Calculated properties

| Compound | System | Functional | Remark | Electron kinetic energy at the ionisation cross-section peak (E_peak) [eV] |
|---|---|---|---|---|
| gaseous InH2(NH2) | name: amidodihydridoindium | binary-encounter-Bethe (BEB) theory on G0W0 levels//ωB97X-D3(BJ) | not checked against measurements | 75 |
| gaseous SnCl3(NH2) | name: amidotrichlorotin | binary-encounter-Bethe (BEB) theory on G0W0 levels//ωB97X-D3(BJ) | not checked against measurements | 68 |
| gaseous GeCl3(NHMe) | name: trichloro(methylamino)germane | binary-encounter-Bethe (BEB) theory on G0W0 levels//ωB97X-D3(BJ) | not checked against measurements | 70 |
| gaseous BF2(OH2) | name: aquadifluoroboron | binary-encounter-Bethe (BEB) theory on G0W0 levels//ωB97X-D3(BJ) | not checked against measurements | 100 |
| gaseous BaH | name: barium monohydride | binary-encounter-Bethe (BEB) theory on G0W0 levels//ωB97X-D3(BJ) | not checked against measurements; too low, as an outer core shell is left out | 26 |
| gaseous InCpMe2 | name: (cyclopentadienyl)dimethylindium | binary-encounter-Bethe (BEB) theory on G0W0 levels//ωB97X-D3(BJ) | not checked against measurements | 70 |
| gaseous PH2(OtBu) | name: (tert-butoxy)phosphine | binary-encounter-Bethe (BEB) theory on G0W0 levels//ωB97X-D3(BJ) | not checked against measurements | 74 |